Ta-Mo-Mn compound Ta2MoMn (#123), Zr incorporated on the Ta sublattice, on 1 of 16 sublattice sites / r²SCAN / lattice constant a: 3.143 Å / lattice constant c: 6.296 Å / mean distance from the doped site to its 14 nearest neighbours: 2.931 Å / change in volume per atom: 0.655 %
Mg-Ir-Zn compound Mg3IrZn8 (#156), Ag incorporated on the Mg sublattice (next to 4 Mg and 12 Zn), on 1 of 9 sublattice sites / PBEsol / density of states within about 0.4 eV of the Fermi level: 0.241 states/eV per atom
HfVBr6 (hafnium vanadium bromide) (#162), neutral interstitial Li atom, 24-site supercell, all Δμ = 0 relative to the elemental phases / LDA (remark: doubtful: it includes the strain energy of another functional's geometry) / defect formation energy: -1.60 eV
anatase titanium dioxide (#141), Bi incorporated on the Ti sublattice, on 1 of 10 sublattice sites / r²SCAN+D3(BJ)-ATM / net spin moment of the cell: 1 μB / largest spin moment on one atom: 0.148 μB
Ag-Cu compound Ag5Cu (#8), (010) facet, d_slab = 4.2 Å / HSE06 (remark: doubtful) / work function: 4.26 eV
Ga4Al3As7 (Imm2), neutral Ga vacancy (site 2 of 4), 28-atom cell / PBEsol / mean outward shift of the defect site's first shell of neighbours: -0.219 Å / largest shift of a host atom: 0.277 Å
KRuTeO6 (P312), (11-20) surface, 5.2 Å film / PBEsol (remark: not the ground state; doubtful: the run may have ended in a false, metastable or unconverged electronic or spin state) / density of states within about 0.2 eV of the Fermi level: 0.622 states/eV per atom
VFe2Pt2 (C2/m), (100) surface, 8.9 Å film / PBEsol (remark: doubtful) / surface energy: 2.57 J/m²